{"compound": "Zr2CAl MAX phase", "space_group": "P63/mmc", "system": "(10-10) surface, 14.2 Å film", "method": "r2SCAN", "surface energy [J/m²]": 2.30}
{"compound": "B1 HfC", "system": "(001) surface plane, film thickness 16.3 Å", "method": "PET-OMAD-S (machine-learned potential)", "surface energy [J/m²]": 1.91, "measured": "HfC (phase not stated): mean surface energy 2.13 J/m² (1723 K, multiphase equilibrium)"}
{"compound": "Ru2N", "space_group": "R-3m", "system": "(11-20) surface plane, film thickness 6.8 Å", "method": "PET-OMat-S (machine-learned potential)", "surface energy [J/m²]": 1.71}
{"compound": "cristobalite-type GeO2", "space_group": "P4_12_12", "system": "(100) surface plane, film thickness 5.0 Å", "method": "PBEsol", "surface energy [J/m²]": 0.49}
{"compound": "PdCoAs", "space_group": "Pnma", "system": "(001) surface plane, film thickness 10.4 Å", "method": "PBEsol", "remark": "doubtful: it includes the strain energy of another functional's geometry", "surface energy [J/m²]": 1.62}
{"compound": "CdMgAsCl", "space_group": "P3m1", "system": "(11-20) surface plane, film thickness 4.4 Å", "method": "r2SCAN", "surface energy [J/m²]": 0.27}
{"compound": "SnCO4", "space_group": "I-4", "system": "(100) surface, 9.7 Å film", "method": "r2SCAN", "remark": "doubtful: it includes the strain energy of another functional's geometry", "surface energy [J/m²]": -0.33}
{"compound": "SrCaF4", "space_group": "R-3m", "system": "(11-20) surface plane, film thickness 4.0 Å", "method": "RPBE+D3", "remark": "doubtful: it includes the strain energy of another functional's geometry", "surface energy [J/m²]": 0.53}
{"compound": "hexagonal close-packed Lu", "system": "(11-20) surface plane, film thickness 7.0 Å", "method": "SevenNet-l3i5 (machine-learned potential)", "surface energy [J/m²]": 0.75}
{"compound": "α-Zr", "space_group": "P6_3/mmc", "system": "(10-10) surface plane, film thickness 8.3 Å", "method": "PBE", "remark": "doubtful: it includes the strain energy of another functional's geometry", "surface energy [J/m²]": 1.77, "measured": "Zr (α (hcp), P63/mmc): mean surface energy 1.9 J/m²"}
{"compound": "NiAs-type CrSb", "space_group": "P63/mmc", "system": "(10-10) surface, 10.1 Å film", "method": "LDA", "surface energy [J/m²]": 1.40}
{"compound": "Cr2WP3", "space_group": "P-6m2", "system": "(11-20) surface plane, film thickness 7.8 Å", "method": "r2SCAN", "remark": "doubtful", "surface energy [J/m²]": 2.62}
{"compound": "In3PSb2", "space_group": "P3m1", "system": "(11-20) surface plane, film thickness 9.1 Å", "method": "PET-MAD-S 1.6 (machine-learned potential)", "surface energy [J/m²]": 0.45}
{"compound": "Sn2CuAu", "space_group": "P-3m1", "system": "(11-20) surface plane, film thickness 8.5 Å", "method": "PBEsol", "surface energy [J/m²]": 0.89}
{"compound": "InGaPSb", "space_group": "R3m", "system": "(11-20) surface, 4.3 Å film", "method": "PET-OMAD-S (machine-learned potential)", "surface energy [J/m²]": 0.35}
{"compound": "Fe2BaPAs", "space_group": "I4mm", "system": "(100) surface plane, film thickness 7.8 Å", "method": "PBE", "remark": "doubtful", "surface energy [J/m²]": 1.33}
{"compound": "L12 Fe3Ge", "system": "(111) surface plane, film thickness 6.2 Å", "method": "LDA", "remark": "doubtful: it includes the strain energy of another functional's geometry", "surface energy [J/m²]": 2.05}
{"compound": "SnHgTi2", "space_group": "Pmmm", "system": "(110) surface plane, film thickness 9.7 Å", "method": "LDA", "remark": "doubtful: it includes the strain energy of another functional's geometry", "surface energy [J/m²]": 1.34}
{"compound": "cubic CdS", "space_group": "F-43m", "system": "(110) surface plane, film thickness 10.3 Å", "method": "PBEsol", "surface energy [J/m²]": 0.44}
{"compound": "GaInSbAs", "space_group": "P3m1", "system": "(11-20) surface plane, film thickness 6.6 Å", "method": "PBE", "surface energy [J/m²]": 0.41}
{"compound": "chalcostibite CuSbS2", "space_group": "Pnma", "system": "(100) surface, 9.0 Å film", "method": "PBE", "remark": "doubtful: it includes the strain energy of another functional's geometry", "surface energy [J/m²]": 0.39}
{"compound": "AlB2N3", "space_group": "Cm", "system": "(010) surface plane, film thickness 4.0 Å", "method": "PET-MAD-S 1.6 (machine-learned potential)", "surface energy [J/m²]": 2.22}
{"compound": "PdPtGe2", "space_group": "Pmc2_1", "system": "(010) surface plane, film thickness 18.4 Å", "method": "optB88-vdW", "remark": "doubtful: it includes the strain energy of another functional's geometry", "surface energy [J/m²]": 1.65}
{"compound": "rock-salt SrO", "space_group": "Fm-3m", "system": "(001) surface, 7.7 Å film", "method": "SevenNet-l3i5 (machine-learned potential)", "surface energy [J/m²]": 0.54}